Simulation summary

compound; space group; case; theory; remark; isotropic ²⁷Al hyperfine coupling a [MHz]; axial ²⁷Al hyperfine coupling b (A∥ = a + 2b) [MHz]
2H-AlN; -; C-for-Al substitution, charge +2, spin 1/2, about Cs symmetry, nucleus: Al with 4 N at 1.89 to 1.90 Å, 4.61 Å from the atom with the most spin, mean of 2 alike; DD-PBE0 on HSE06 geometries; the isotropic part lacks core polarization; 4.67; 1.17
theta-Al2O3; C2/m; vacancy of O, charge +1, spin 1/2, on the O site with 3 Al at a mean 1.83 Å, about Cs symmetry, nucleus: Al with 3 O at 1.74 to 1.77 Å, with the most spin; PBEsol on HSE06 geometries; "this charge is never the stable one; the isotropic part lacks core polarization"; 445; 26.2